DFT results

crystal & case & method & remark & lowest-formation-energy charge state with the Fermi level at the valence band edge of amorphous InGaZnO₄ [e] & stable charge q with the Fermi energy at the amorphous InGaZnO₄ conduction-band edge [e] \\
\hline
interstitial O atom in the vicinity of the a-Al₂O₃/a-InGaZnO₄ interface & located 1.5 Å from interface 2 within a-InGaZnO₄, at q = 0 bonded to 1 Al + 1 O, at q = -2 bonded to 1 Al + 2 In & r²SCAN & one site in one model; shallow levels aren't counted; includes a wider rearrangement of the stack & 0.00 & -2 \\